Q: What does r2SCAN meta-GGA give for the (110) face of Gd3AlO (gadolinium aluminum oxide) (P4/mbm)?
A: The surface energy is 1.1 J/m².

Task: estimate the r²SCAN+rVV10 result for MgHg4Se5 (magnesium mercury selenide) (I-4).
Answer: calculated band gap 0.1 eV

Task: estimate the r2SCAN meta-GGA result for Bi6GaO12 (bismuth gallium oxide) (R-3) (remark: the magnetic order is undecided).
Answer: largest atomic moment 0.13 μB, magnetisation 0.07 T, size of the spin polarisation at Fermi level 3 % and lead of parallel spins over the best other order 1 meV per magnetic atom

Task: estimate the r2SCAN meta-GGA result for GdPd2O4 (gadolinium palladium oxide) (I4_1/a).
Answer: bulk modulus 171 GPa

Q: What does r2SCAN meta-GGA give for ZrRh2Au intermetallic (Fm-3m)?
A: The net moment is 0.0 μB per atom.

Q: What does Boltzmann equation in r²SCAN give for Be2SnSiAs4 (I-4)?
A: The share of the lattice thermal conductivity that is tunnelling between modes at 300 K by the Boltzmann equation in r2SCAN is 0.12 %, the ratio of the best direction's lattice thermal conductivity to the worst's at 300 K by the Boltzmann equation in r2SCAN is 1.22, the lattice thermal conductivity in its worst direction at 300 K by the Boltzmann equation in r2SCAN is 30.19 W/(m K), the mean width of the phonons, as a share of their frequency, at 300 K by the Boltzmann equation in r2SCAN is 0.34 % and the mean lattice thermal conductivity at 300 K by the Boltzmann equation in r2SCAN is 34.70 W/(m K).

Task: estimate the r²SCAN+rVV10 result for AlSiS(0001) (R-3m).
Answer: surface energy 0.1 J/m²

Task: estimate the r2SCAN meta-GGA result for HfNiAu intermetallic (I4mm).
Answer: root-mean-square Fermi velocity 5.91 10⁵ m/s, plasma frequency along a 4.73 eV, plasma frequency along b 4.73 eV and plasma frequency along c 3.65 eV